Simulation summary

Formula; Symmetry; Theory; Result
Tm3Ir4Ge13; Pm-3n; r2SCAN; total DOS at the Fermi energy calculated with SOC 0.32 per eV per atom
Hf2Zr6Pd3Ag; P4/mmm; r2SCAN; total DOS at the Fermi energy calculated with SOC 0.58 per eV per atom
Zr3Ir2PdZnIn2; Amm2; r2SCAN; total DOS at the Fermi energy calculated with SOC 0.62 per eV per atom
Sr2Pd3AuSb4; P-4m2; r2SCAN; total DOS at the Fermi energy calculated with SOC 0.36 per eV per atom
Ca2AuSn; Fm-3m; r2SCAN; total DOS at the Fermi energy calculated with SOC 0.49 per eV per atom
HfTi3Bi; C2/m; r2SCAN; total DOS at the Fermi energy calculated with SOC 0.49 per eV per atom
HfFeSb; F-43m; r2SCAN; total DOS at the Fermi energy calculated with SOC 0.39 per eV per atom
TaIr2; I41/amd; r2SCAN; "total DOS at the Fermi energy calculated with SOC 0.38 per eV per atom; E_coh (SOC) 7.49 eV/atom"
Na2PaHfSe4; P2/m; r2SCAN; total DOS at the Fermi energy calculated with SOC 0.43 per eV per atom
Pd4Sn3Si; Pm; r2SCAN; total DOS at the Fermi energy calculated with SOC 0.26 per eV per atom
La2PtCu; P21/m; r2SCAN; "total DOS at the Fermi energy calculated with SOC 0.90 per eV per atom; E_coh (SOC) 4.90 eV/atom"
Pt2Bi3Sb; P21; r²SCAN+rVV10; total DOS at the Fermi energy calculated with SOC 0.17 per eV per atom
LaNiSb; P63mc; r2SCAN; total DOS at the Fermi energy calculated with SOC 0.33 per eV per atom
Rb2Pt2RhS4; Fmmm; r²SCAN+rVV10; "total DOS at the Fermi energy calculated with SOC 0.13 per eV per atom; E_coh (SOC) 4.20 eV/atom"
Mg5IrPd4; P4/mmm; r2SCAN; total DOS at the Fermi energy calculated with SOC 0.28 per eV per atom
Th5Np3S8; R-3m; r2SCAN; total DOS at the Fermi energy calculated with SOC 0.55 per eV per atom